With PBEsol, we obtain for Ga$_{2}$AlPt$_{3}$Zr$_{3}$ (No. 38) (remark: doubtful: the cell and its end members may not have kept one structure) a ΔE$_{mix}$ vs. P-62m ZrPtGa and P-62m ZrPtAl of -1.820 meV/atom.